Calculated properties

Al (Fm-3m), cleavage through a sheet of Ag on Al sites in the (111) plane, Ag coverage 3.63 atoms nm⁻² or 1 per 4 primitive 1×1 cells, no net cell charge, cleavage through a 2.30 Å interlayer gap
functional: PBEsol on rescaled r2SCAN geometries
remark: not checked against measurements
relaxed work of separation (both faces together): 1.84 J/m²